Calculated properties

amorphous indium-zinc oxide (1:1 In:Zn), O atom (bonded to 1 In and 3 Zn; 2.95 Å from the defect) at an O vacancy holding one H (charge +1; as H on metal; the missing O was bonded to 3 In and 1 Zn; nearest metals Zn at 2.0 Å, In at 2.2 Å, In at 2.2 Å, In at 2.7 Å and Zn at 3.3 Å)
functional: LAK on r2SCAN geometries
remark: such values missed their lab check; a learned potential made the glass
quadrupole coupling C_Q of ¹⁷O: -1.37 MHz

erbium-doped wurtzite AlN (33.3% of cation sites), fully relaxed, single Al32Er16N48 SQS
functional: r2SCAN+rVV10
mean Born effective charge of Al (perpendicular to c): 2.63 e
mean Born effective charge of Al (along c): 2.73 e
mean Born effective charge of Er (perpendicular to c): 3.01 e
mean Born effective charge of Er (along c): 3.25 e
mean Born effective charge of N (perpendicular to c): -2.75 e
mean Born effective charge of N (along c): -2.91 e

Br⁻ formation from gaseous SbFBr by electron-induced ion-pair dissociation, leaving SbF⁺
functional: CCSD(T)//ωB97X-D3(BJ)
remark: not checked against measurements
thermochemical threshold energy at 0 K: 8.04 eV

gas-phase dissociative electron attachment e⁻ + SiH2(NEt2) → SiH(NEt2) + H⁻
functional: ωB97M-V//ωB97X-D3(BJ)
remark: not checked against measurements
thermochemical threshold energy at 0 K: 1.27 eV

amorphous InGaZnO_x (In/Ga/Zn molar ratio 1/3/6), O atom (neighbours Ga at 1.86 Å (which has 4 O), Ga at 1.87 Å (3 O), Zn at 2.10 Å (5 O); 3.18 Å from the defect) at an O vacancy (charge +1; the missing O was bonded to 2 Ga and 1 Zn; nearest metals Ga at 1.7 Å, Zn at 2.6 Å, Zn at 3.1 Å, Ga at 3.2 Å and Zn at 3.5 Å)
functional: LAK on r2SCAN geometries
remark: not checked against measurements; a learned potential made the glass; this form is never the stable one in HSE06
isotropic ¹⁷O hyperfine coupling: -75.1 MHz
principal ¹⁷O hyperfine value (smallest in size): -66.1 MHz
principal ¹⁷O hyperfine value (middle in size): -66.4 MHz
principal ¹⁷O hyperfine value (largest in size): -92.8 MHz

oxygen vacancy in amorphous In–Ga–O (In:Ga = 1:2), S5 (180-atom structural model)
functional: r²SCAN
remark: a learned potential made the glass; not checked against measurements
long-range migration barrier from the deepest site (charge +2): 0.99 eV

N absorbed interstitially just under the Si-terminated (112) surface of MoSi2 (tetragonal), nitrogen overlayer of 4.8 atoms/nm² (4 per cell), most loosely bound atom at its most stable interstitial site within a depth of 2.15 Å, others left adsorbed
functional: rev-vdW-DF2
height of N above the clean surface's top atoms: -1.11 Å
distance from N to the nearest Si: 1.72 Å
distance from N to the nearest other N of the layer: 2.60 Å
Bader charge of N: -1.98 e

clean (110) surface of molybdenum, reaction [C4H9S]* + MoOF4 → F* + [C4H9S]MoOF3* at a full inhibitor layer of butanethiol (bound by BuSH → C4H9S* + ½ H2; 5.9 per nm²), 1.54 nm² supercell, gas pressure 10 Pa
functional: transition-state theory on optB88-vdW//r2SCAN+rVV10
remark: not checked against measurements; from a constrained structure, not a true saddle; the adsorbed precursor is ionized, so this holds only at about one per cell; the product can fall back, so it assumes a further step that takes 1 s; the top may be a constrained point on the way into the layer; with estimated vibrations
log10 of the net rate per site in s⁻¹, ignoring competing reactions (250 °C): -10.8
log10 of the net rate per site in s⁻¹, ignoring competing reactions (400 °C): -11.3
log10 of the net rate per site in s⁻¹, ignoring competing reactions (550 °C): -11.7

gas-phase reaction GeCl3(NHMe) → GeHCl3 + HN=CH2
functional: transition-state theory on ωB97M-V//PBE0-D3(BJ)
remark: not checked against measurements
log10 of the high-pressure rate constant in s⁻¹ (200 °C): -22.8
log10 of the high-pressure rate constant in s⁻¹ (300 °C): -16.6
log10 of the high-pressure rate constant in s⁻¹ (400 °C): -12.2

wurtzite gallium mononitride (P63mc), substitutional Fe on the Ga site next to a N vacancy defect, charge +3, spin 5/2, about C3v symmetry, nucleus: Ga with 4 N at 1.93 to 1.97 Å, 3.29 Å from the atom with the most spin, mean of 6 alike
functional: PBEsol on HSE06 geometries
remark: the sign means little, as η is near 1
quadrupole coupling eQVzz/h of ⁶⁹Ga: 8.58 MHz

dissociative attachment process e + SeF5 → F⁻ + SeF4 in the gas phase
functional: B2GP-PLYP-D3(BJ)//ωB97X-D3(BJ)
remark: not checked against measurements
thermochemical threshold energy at 0 K: -2.20 eV

hydroxyl-terminated α-Al2O3(0001) at a bridging OH coverage of 15.3 nm⁻², adsorbed product of the step O-SiMe3* + Al2Me6 → O-Al2Me5* + SiMe4 (earlier: SiMe3(NMe2) binds at O-H and loses NMe2 as HNMe2), surface coverage 0.73 nm⁻²
functional: r2SCAN on r2SCAN+rVV10 geometries
remark: the product may have lower forms
shift of the vacuum level by the adsorbate (relative to the adsorbate-free surface): 0.87 eV

the gas-phase dissociative electron attachment e⁻ + MnOBr2 → MnOBr⁻ + Br
functional: r2SCAN-D4//ωB97X-D3(BJ)
remark: not checked against measurements
thermochemical threshold energy at 0 K: 0.20 eV

monoclinic (P21/c) ZrO2 with Sc on 3.12% of the cation sites and Cl on 1.56% of the anion sites, stress-free, one quasi-random Zr31ScO63Cl cell
functional: r2SCAN+rVV10
effective coordination number of Sc: 6.5
mean bond length of Sc: 2.162 Å
effective coordination number of Zr: 6.7
mean bond length of Zr: 2.145 Å
effective coordination number of O: 3.4
mean bond length of O: 2.144 Å

interstitial H at the θ-CuAl2 (101)[010] symmetric tilt grain boundary, solute coverage of 1.08 nm⁻²
functional: r²SCAN
remark: a lower structure of the clean boundary exists
shortest H-Al distance: 1.66 Å
expansion normal to the boundary, relative to the clean one: 0.03 Å

vapor-phase ligand metathesis of MoBr4 with AlH3 giving MoHBr3 and AlH2Br
functional: PBE0-D3(BJ)//ωB97X-D3(BJ)
remark: not checked against measurements
reaction enthalpy at 298 K: -41.3 kJ/mol

amorphous InGaZnO_x (In/Ga/Zn molar ratio 4/1/1), In atom (bonded to 6 O at 2.12 to 2.46 Å), pristine, quenched model 2
functional: HSE06 on r2SCAN geometries
remark: such values missed their lab check, which had only other elements; a learned potential made the glass
quadrupole coupling C_Q of ¹¹⁵In: 297 MHz

Y-atom interstitial in amorphous SiCN:H film material with hydrogen concentration of 39 at.%, charge state +1, averaged over the lowest-energy site in each cell
functional: r²SCAN
remark: the glass is a bond-switching model
Bader charge of Y: 2.07 e
net spin moment: 0 μB

SiOCH model surface of methylated a-SiO2 (2.8 Si-CH3/nm², 1.4 OH/nm²), reaction Ru(chd)(CO)3 → Ru(chd)(CO)2* + CO (Ru(chd)(CO)3 = tricarbonyl(1,3-cyclohexadiene)ruthenium), slab cell with a surface area of 1.45 nm²
functional: r2SCAN+rVV10
remark: not checked against measurements; one patch of a glass that a learned potential made; the slab may have a lower form
reaction energy (from the separated reactants to the adsorbed products): 0.68 eV
reaction energy (from the separated reactants to the separated products): 1.00 eV
desorption energy of the gaseous product: 0.33 eV

elemental silicon-I, Nb at an interstitial site, charge 0, spin 1/2, about C3v symmetry, nucleus: Si with 4 Si at 2.31 to 2.35 Å, 4.84 Å from the atom with the most spin
functional: HSE
remark: sensitive to the k-mesh; the isotropic part lacks core polarization
isotropic ²⁹Si hyperfine coupling a: -53.0 MHz
axial ²⁹Si hyperfine coupling b (A∥ = a + 2b): -4.72 MHz

C (carbon) (Fd-3m), substitutional Mg
functional: HSE
zero phonon line (hole capture at charge -2): 2.95 eV
relaxation energy (hole capture at charge -2): 0.11 eV
mean phonon energy (hole capture at charge -2): 140 meV
lower bound on the Huang Rhys factor (hole capture at charge -2): 0.8
classical barrier to nonradiative capture (hole capture at charge -2): 18.82 eV
emission peak if radiative (hole capture at charge -2): 2.84 eV

hydroxylated MgO(111) surface with 13.1 bridging OH groups per nm², C atom (bonded to 3 H and Al; one of 3 alike) of intact adsorbed AlMe3, surface coverage 1.09 nm⁻²
functional: HSE06 ΔSCF on r2SCAN+rVV10 geometries
remark: not checked against measurements
core-level C 1s binding-energy shift (relative to C bonded to 3 H and Al in gaseous AlMe3): -3.11 eV

reaction 2 Ni(Me-amd)2(g) + 1/2 Si2H6(g) → Ni2Si(s) + 4 CH3CHNCH3(g) + 4 HCN(g) + 7/2 H2(g), Me-amd: N,N'-dimethylacetamidinate
functional: ωB97M-V with measured sublimation enthalpies and rev-vdW-DF2's formation energy of the solid
remark: this method missed its lab check
reaction enthalpy at 298 K: 1.91 eV

Si(001) with an overlayer of Si2N2O, mean line of the regular Si atoms inside the amorphous Si2N2O in a stack
functional: r2SCAN ΔSCF on HSE06 geometries
remark: one small model of the interface; includes this model's interface dipole
core-level Si 2p binding energy (from the valence band maximum of Si, calibrated to one measured line): 102.24 eV

Ca-substituted m-phase Hf0.5Zr0.5O2 (P21/c) with a Ca cation fraction of 9.38% and a compensating O-vacancy fraction of 4.69%, fully relaxed, single Zr15Hf14Ca3O61 SQS
functional: r2SCAN+rVV10
remark: not checked against measurements
Hill bulk modulus: 195 GPa
Hill shear modulus: 86 GPa

a-Si3N4 surface bearing 4.3 NH2 groups and 4.3 NH groups per nm², reaction N-H* + Mo(NMe2)4 → N-Mo(NMe2)3* + HNMe2 (Mo(NMe2)4 = tetrakis(dimethylamido)molybdenum) at a full inhibitor layer of acetic acid (bound by AcOH + NH2* → C2H3O2* + NH3; 4.3 per nm²), less one molecule per cell,, slab cell with a surface area of 1.16 nm²
functional: rev-vdW-DF2//r2SCAN+rVV10
remark: not checked against measurements; its edge-sharing tetrahedra may be unusually reactive; one patch of a glass that a learned potential made; the slab has a lower form
transition-state energy (relative to the separated reactants): 1.08 eV
activation barrier (from the adsorbed state): 1.76 eV
shift of the transition-state energy by the inhibitor (inhibited less uninhibited surface, each at its best site): 1.05 eV
reaction energy (from the separated reactants to the separated products): 0.02 eV

lone palladium atom on a free-standing one-layer 1H-MoSe2 membrane with one missing Se atom in the top face
functional: HSE06+rVV10 on r2SCAN+rVV10 geometries
remark: not checked against measurements
barrier to pass through the sheet from where it lands (from above): 4.75 eV
barrier to pass through the sheet from where it lands (from below): 2.56 eV

fcc copper, diffusion of Cu-site Si via Cu vacancies, path: the lowest for long-range travel
functional: GGA-PBEsol
remark: a rival form or path lies close; this method missed its lab check
migration volume (positive if pressure raises the barrier): 1.8 Å³
slope of the migration barrier with tensile biaxial strain in the (111) plane (minimum over orientations): -33 meV/%
slope of the migration barrier with tensile biaxial strain in the (111) plane (maximum over orientations): -14 meV/%
slope of the migration barrier with tensile strain under uniaxial stress along [100] (minimum over orientations): -55 meV/%
slope of the migration barrier with tensile strain under uniaxial stress along [100] (maximum over orientations): 23 meV/%

the reaction CH3CHCHC* → CH2CHCHC* + H* on Si-terminated C54-TiSi2(111)
functional: harmonic transition-state theory on rev-vdW-DF2
remark: this method missed its lab check on barriers; the surface itself rearranges
log10 of the forward rate constant in s⁻¹ (200 °C): 1.1
log10 of the forward rate constant in s⁻¹ (300 °C): 3.2
log10 of the forward rate constant in s⁻¹ (400 °C): 4.6
log10 of the backward rate constant in s⁻¹ (300 °C, per site at unit coverages): 4.1

Ir_5 cluster on the bare TiN(111) surface with Ti as the outermost layer, most stable configuration found, no reaction with the surface
functional: GGA-PBEsol
remark: the same calculation in r2SCAN+rVV10 missed its lab check; includes a change of the slab's own moment; a larger cell may hold a lower, longer shape; the slab's magnetism may be an artefact
energy per atom relative to the bulk metal: -0.34 eV
binding energy per atom against free atoms (positive if bound): 8.72 eV
energy to split into adsorbed clusters of 3 and 2 atoms: 0.19 eV

the gas-phase reaction CH3C(CH3)O → CH3CO + CH3
functional: a collision-limit estimate on r2SCAN-D4//PBE0-D3(BJ) with Lindemann falloff
remark: not checked against measurements
log10 of an upper bound on the rate constant in s⁻¹ (300 °C, in 100 Pa of N2): -11.0

rock-salt Al0.67Sc0.33N with 12.5% of the cations replaced by Mg and 4.17% of the N atoms removed for charge neutrality, fully relaxed, single Al26Sc16Mg6N46 SQS
functional: r²SCAN
remark: the same calculation in r2SCAN+rVV10 missed its lab check
energy relative to the wurtzite phase: 43.6 meV per formula unit